The reaction InCH3(g) → InCH3* (adsorption of a growth species) on H/GaP(001)-(2×2) (one H on each dimer, 1.18 nm² cell) was studied in r²SCAN+rVV10, where its shortest bond from the adsorbed In to the surface's P equals 2.77 Å, its Hirshfeld charge of the adsorbed In atom equals 0.23 e and its Hirshfeld charge of the adsorbed C atom equals -0.27 e.